## Y2MnCrO6 [P21/c, No. 14]
r2SCAN+U results
calculated min. direct gap: 1.30 eV

## Sr4AgAu [P4/mmm, No. 123]
r2SCAN results
real part of the relative permittivity at 633 nm: -11
imaginary permittivity ε″ at 633 nm: 10

## FeAlH3 [Cmcm, No. 63]
r2SCAN+rVV10 shifted to the HSE06 gap results
zero-frequency electronic refractive index: 3.03
high-frequency dielectric constant: 9.16
refractive index at a wavelength of 589 nm: 3.10
double refraction at long wavelengths: 0.702
optical anisotropy Δn (589 nm): 0.356
E_onset (direct absorption, α = 1/μm): 1.20 eV

## PdPtZnIn [F-43m, No. 216]
r2SCAN results
unscreened Drude plasma frequency ħω_p: 8.00 eV
lowest plasmon energy ħω_pl: 12.03 eV
localised surface plasmon Q factor (−ε1/ε2) for 633 nm light: 1.6
solar absorptivity of the opaque material: 26 %
visible light transmittance of a 10 nm film: 55 %
mean imaginary dielectric constant ε₂ due to interband transitions at wavelengths of 800 to 2500 nm: 9.2

## SrAgMnTe3 [P21/m, No. 11]
r2SCAN+rVV10 results
shortest Mn–Te bond length: 2.79 angstrom
shortest Ag–Te bond length: 2.80 angstrom
shortest Sr–Te bond length: 3.32 angstrom

## Ti5MnGa2 [I4/mmm]
r2SCAN results
mean imaginary dielectric constant ε₂ due to interband transitions at wavelengths of 800 to 2500 nm: 36

## Y2ScPd5Al2 [P4/mbm]
r2SCAN results
ε″ (interband, 3 eV): 7.2
ε″ (interband, 5 eV): 8.0

## Tl3Cu2PdBr8 [P-3m1, No. 164]
r2SCAN+U+rVV10 results
Bader partial charge averaged over Tl sites: 0.75 e
Bader partial charge averaged over Cu sites: 0.60 e
Bader partial charge averaged over Pd sites: 0.58 e
Bader partial charge averaged over Br sites: -0.50 e

## Hf8NiIr3 [C222, No. 21]
r2SCAN results
bandgap calculated with spin–orbit coupling (SOC): 0.00 eV

## Pt3AuZn8 [I4/mmm, No. 139]
r2SCAN results
cell volume per atom: 17 Å^3/atom

## ScPt [Pnma, No. 62]
r2SCAN results
mean imaginary dielectric constant ε₂ due to interband transitions at wavelengths of 800 to 2500 nm: 37

## LaAu2GaAl4 [P4/nmm, No. 129]
r2SCAN results
C_abs/V of a small sphere in water (400–700 nm): 13 μm²/μm³
C_abs/V of a small sphere in water (700–1350 nm): 7.5 μm²/μm³

## Ti2BiN [P63/mmc]
r2SCAN results
average Bader volume of Ti: 10.3 Å^3
average Bader volume of Bi: 28.1 Å^3
average Bader volume of N: 12.8 Å^3

## TiNb2Zn [P4mm, No. 99]
r2SCAN results
C_abs/V of a small sphere in water (400–700 nm): 13 μm²/μm³
C_abs/V of a small sphere in water (700–1350 nm): 4.3 μm²/μm³

## FrSiH3 [Pnma, No. 62]
HSE06 results
calculated min. direct gap: 2.89 eV
bandgap calculated with spin–orbit coupling (SOC): 2.89 eV
calculated smallest direct gap including spin–orbit coupling (SOC): 2.89 eV

## MgGa2TeSe3 [P1, No. 1]
r2SCAN+rVV10 results
shortest Ga–Se bond length: 2.42 angstrom
shortest Mg–Se bond length: 2.58 angstrom
shortest Ga–Te bond length: 2.60 angstrom

## strontium amide [P21/c, No. 14]
HSE06 results
calculated min. direct gap: 3.92 eV
bandgap calculated with spin–orbit coupling (SOC): 3.77 eV

## La2Rh3As [R-3m]
r2SCAN results
orbital-resolved DOS at EF for La 5d (eV⁻¹ per La atom): 0.73
orbital-resolved DOS at EF for La 4f (eV⁻¹ per La atom): 0.10
orbital-resolved DOS at EF for Rh 4d (eV⁻¹ per Rh atom): 0.42
orbital-resolved DOS at EF for As 4s (eV⁻¹ per As atom): 0.11
orbital-resolved DOS at EF for As 4p (eV⁻¹ per As atom): 0.19

## CrAl14 [P42/mnm]
r2SCAN results
Vzz at the Cr nucleus: 0.68 ×10²¹ V/m²
EFG asymmetry parameter η at the Cr site: 0.77
Cr quadrupolar coupling magnitude: 2.46 MHz
highest NQR transition frequency for Cr: 1.34 MHz

## Ti2O3 [Cm]
r2SCAN+U results
density-of-states mass of conduction electrons: 2.7 m0
conduction-band effective DOS at 300 K: 1.1e+20 cm^-3
energy difference from the first conduction band to the next with the same spin: 0.22 eV
effective hole mass: 6.6 m0
m*_DOS,h: 9.0 m0
NV (300 K): 6.7e+20 cm^-3

## BiTiS3 [Pnma]
r2SCAN+rVV10 results
on-site magnetic moment m_Ti: 0.70 μ_B

## LiTl2EuCl6 [P21/c]
r2SCAN+rVV10 results
cell volume per atom: 27 Å^3/atom

## Sc3NiPt2Sn3 [P-62m, No. 189]
r2SCAN results
Vzz at the Sc nucleus: -2.08 ×10²¹ V/m²
EFG asymmetry parameter η at the Sc site: 0.97
Sc quadrupolar coupling magnitude: 11.1 MHz
highest NQR transition frequency for Sc: 2.13 MHz
Vzz at the Ni nucleus: 3.03 ×10²¹ V/m²
EFG asymmetry parameter η at the Ni site: 0.00

## AuCdSb [F-43m, No. 216]
r2SCAN results
reflectance at a wavelength of 450 nm: 67 %
reflectance at a wavelength of 550 nm: 54 %
reflectance at a wavelength of 633 nm: 48 %
reflectance at a wavelength of 650 nm: 48 %

## Pt2Te4Cl [R-3m, No. 166]
r2SCAN+rVV10 results
cell volume per atom: 25 Å^3/atom

## BaRhIn2 [Cmcm, No. 63]
r2SCAN results
orbital-resolved DOS at EF for Ba 5d (eV⁻¹ per Ba atom): 0.30
orbital-resolved DOS at EF for Rh 4d (eV⁻¹ per Rh atom): 0.45
orbital-resolved DOS at EF for In 5s (eV⁻¹ per In atom): 0.044
orbital-resolved DOS at EF for In 5p (eV⁻¹ per In atom): 0.42

## C26H16N2S2 [P-1, No. 2]
r2SCAN with spin–orbit coupling results
r2SCAN+SOC band gap: 1.69 eV

## ZrCoNiZn [F-43m, No. 216]
r2SCAN results
formation energy per atom: -0.3 eV/atom

## IrWO6 [P21/c, No. 14]
r2SCAN results
net magnetization: 0.0 Bohr magnetons per atom

## LaAuAs2 [Pnma]
r2SCAN results
Fermi-level density of states g(EF) in the presence of SOC: 0.13 per eV per atom

## SrCeNi2Ge4 [Amm2, No. 38]
r2SCAN results
cell volume per atom: 19 Å^3/atom

## CsRb2Cl3 [P-3m1, No. 164]
r2SCAN+rVV10 results
shortest Rb–Cl bond length: 3.29 angstrom
shortest Cs–Cl bond length: 3.44 angstrom